Computed values

MgCdZn₃O₅ in Cm was studied in DFT-PBEsol, where its atomic volume equals 12.6 Å³ per atom.
the (112̄0) In₄AlP₃As₂ surface in R3m (d_slab = 6.3 Å) was studied in DFT-HSE06, where its calculated E_gap equals 1.22 eV.
A 2D form of zinc dichloride in P4₂/nmc (2 ML) was studied in PBE+D3, where its calculated smallest direct gap equals 4.051 eV.
Neutral Va(Li) (next to 4 Au and 4 Li) in Li₂AuGe in F4̄3m (32-atom supercell, referenced to the pure elements) was studied in LAK (remark: doubtful: it includes the strain energy of another functional's geometry), where its energy of formation equals 1.04 eV.
Ba₄SeS₃ in Pm3̄m was studied in DFT-PBE, where its average high-frequency dielectric constant equals 4.874, its polarization-averaged long-wavelength refractive index equals 2.208 and its linear birefringence (e-ray index minus o-ray index) equals 0.000.
Within DFT-r2SCAN, InGaS₃ in R3c is found to have an atomic volume of 20.2 Å³ per atom.
A 2D form of Ga₃TeSe₂ in Cm (2 ML) was studied in PET-MAD-S 1.6+D3(BJ) (machine-learned potential), where its energy of cleavage equals 0.28 J m-2.
the (001) AuCuFe₂Bi₂ surface in P4̄m2 (d_slab = 22.7 Å) was studied in SevenNet-l3i5 (machine-learned potential), where its surface energy per unit area equals 0.48 J m-2.
D022 titanium trialuminide in I4/mmm was studied in DFT (LDA), where its E_f equals -0.42 eV/atom. When it is measured, the formation enthalpy is -142.3 kJ/mol, or -0.3687 eV/atom (γ).
Hf2SiGeO8 in Cm was studied in DFT-PBEsol (remark: doubtful: it includes the strain energy of another functional's geometry), where its E_f equals -2.74 eV/atom.
Within HSE06+D3(BJ), Ga2InN3 in P-3m1 is found to have a calculated smallest direct gap of 2.624 eV.
A (100)-oriented film of RuNi (~8 Å slab cut parallel to the {111} planes of the cubic parent structure) was studied in DFT-PBE, where its density of states within about 0.2 eV of the Fermi energy equals 1.429 states/eV per atom.
Neutral P(As) in In₂Ga₂P₃As in R3m (32 atoms per supercell) was studied in PBE0, where its calculated largest spacing between adjacent energy levels near the Fermi level equals 1.808 eV and its calculated E_gap (HOMO-LUMO) equals 1.808 eV.
Sn(In) in indium(III) fluoride in R3̄c (1 out of 8) was studied in DFT-PBEsol (remark: doubtful), where its total spin magnetic moment of the cell equals 0.407 μ_B and its maximum site-projected spin moment equals 0.131 μ_B.
Within DFT-PBE, neutral Va(Al) in InAlO₃ in R3m (35-atom supercell, referenced to the pure elements) is found to have an energy of formation of 10.75 eV.
A 2D form of Sn₃H (outermost H replaced by F) was studied in DFT-HSE06 (remark: doubtful: the k-points may have missed a band edge, or a crossing of bands), where its conduction band minimum below the vacuum level equals 7.13 eV.